Calculated properties

Q: What does MACE-MPA-0 (machine-learned potential) give for W3MoSi8 (tungsten molybdenum silicide) (P2/m)?
A: The lowest q = 0 optical phonon frequency ν_opt (minus sign if imaginary) is 128.9 cm-1.